| Formula | System | Theory | Remark | Mean Δ bond vector, doped vs undoped, in cation layer 1 from the dopant-side face [Å] | Mean Δ bond vector, doped vs undoped, in cation layer 2 from the dopant-side face [Å] | Mean Δ bond vector, doped vs undoped, in cation layer 3 from the dopant-side face [Å] | Mean Δ bond vector, doped vs undoped, in cation layer 4 from the dopant-side face [Å] | Mean Δ bond vector, doped vs undoped, in cation layer 5 from the dopant-side face [Å] | Mean Δ bond vector, doped vs undoped, in cation layer 6 from the dopant-side face [Å] |
|---|---|---|---|---|---|---|---|---|---|
| unsupported ultrathin film of rutile-phase TiO2 (P42/mnm) consisting of 6 cation planes parallel to (110) | 2×1 cell, bare, doped with 1 Ce for Ti per 38 Å² cell, dopants in the second cation layer | r2SCAN+rVV10 | not checked against measurements | 0.06 | 0.17 | 0.03 | 0.02 | 0.01 | 0.01 |